Simulation summary

crystal & space group & theory & result \\
\hline
FeGe2O4 & P4122 & r2SCAN+U & occupation n_2p per O atom 5.0; mean energy of the filled oxygen 2p states measured from the valence band edge -4.46 eV \\
magnesium rhodium indium germanide Mg$_{2}$Rh$_{4}$InGe & P4/mmm & r²SCAN & occupation n_4d per Rh atom 8.6; occupied Rh 4d band centre relative to E$_{F}$ -2.49 eV; occupation n_5s per In atom 1.2; occupied In 5s band centre relative to E$_{F}$ -6.77 eV; occupation n_5p per In atom 2.4; occupied In 5p band centre relative to E$_{F}$ -3.61 eV \\
C16H14F2N2O2 & P-1 & r2SCAN+rVV10 & occupation n_2p per C atom 2.7; mean energy of the filled carbon 2p states measured from the valence band edge -4.85 eV; occupation n_1s per H atom 0.7; mean energy of the filled hydrogen 1s states measured from the valence band edge -5.75 eV; occupation n_2p per O atom 4.7; mean energy of the filled oxygen 2p states measured from the valence band edge -3.25 eV \\
Pd-Cu-In compound Pd$_{4}$Cu$_{3}$In & P4/mmm & r²SCAN & occupation n_5p per In atom 2.1; occupied In 5p band centre relative to E$_{F}$ -3.91 eV \\
yttrium gold gallium oxide Y$_{4}$AuGaO & Cmcm & r²SCAN & occupation n_4p per Ga atom 2.7; occupied Ga 4p band centre relative to E$_{F}$ -1.59 eV; occupation n_2p per O atom 4.9; occupied O 2p band centre relative to E$_{F}$ -6.07 eV \\
titanium ruthenium germanide TiRuGe & Ima2 & r²SCAN & occupation n_3d per Ti atom 2.8; occupied Ti 3d band centre relative to E$_{F}$ -2.23 eV; occupation n_4d per Ru atom 7.4; occupied Ru 4d band centre relative to E$_{F}$ -2.76 eV; occupation n_4s per Ge atom 1.3; occupied Ge 4s band centre relative to E$_{F}$ -9.77 eV \\
Bi2ZnF11 & Ibam & r²SCAN & occupation n_6s per Bi atom 1.2; occupied Bi 6s band centre relative to E$_{F}$ -9.13 eV; occupation n_6p per Bi atom 0.8; occupied Bi 6p band centre relative to E$_{F}$ -5.47 eV; occupation n_3d per Zn atom 9.9; occupied Zn 3d band centre relative to E$_{F}$ -4.70 eV \\
BiPtInO6 & P42nm & r²SCAN & occupation n_6s per Bi atom 1.1; occupied Bi 6s band centre relative to E$_{F}$ -9.76 eV; occupation n_6p per Bi atom 1.1; occupied Bi 6p band centre relative to E$_{F}$ -4.93 eV; occupation n_5d per Pt atom 7.5; occupied Pt 5d band centre relative to E$_{F}$ -3.86 eV \\